Calculated properties

- corundum-type diindium trioxide: r2SCAN+rVV10 G 69 GPa, E 183 GPa [measured: In2O3 (phase not stated): Young's modulus = 160.03 GPa (film, 298 K, crystallised by plasma bombardment at -800 V bias, on glass, 30 nm indentation depth, nanoindentation)]
- CuZrSiAs in P4/nmm, tetragonal: r²SCAN volume per atom 16 Å³/atom